Calculated properties

Task: estimate the DFT (LDA) result for Ca5Pd2Bi [I4/mcm].
Answer: net magnetic moment μ 0.00 μB per atom

Q: What does r2SCAN+rVV10 give for tetragonal Tl3AlF6 [No. 87]?
A: The net magnetic moment μ is 0.00 μB per atom.

Task: estimate the DFT-r2SCAN result for Y2CdO4 [Fd-3m].
Answer: net magnetic moment μ 0.00 μB per atom

Q: What does DFT-r2SCAN give for Ba4La2NiO8 [I4/mmm]?
A: The net magnetic moment μ is 0.00 μB per atom.